Calculated properties

compound & symmetry & theory & bulk modulus K [GPa] \\
\hline
hexagonal SrAu$_4$Zn$_6$ & P-6m2 & r²SCAN & 95 \\
orthorhombic RbTbZnTe$_3$ & Cmcm & r2SCAN+rVV10 & 24 \\
CaLaCuAl7 & P4mm & r²SCAN & 73 \\
orthorhombic HoFeC$_2$ & Amm2 & r²SCAN & 162 \\